Simulation summary

formula; symmetry; method; surface energy [J/m2]
(11-1) monoclinic Pb4MnSn11Te16 surface; Cm; r²SCAN+rVV10; 0.41
(21-32) trigonal Na3BrCl2 surface; P-3m1; DFT-r2SCAN; 0.29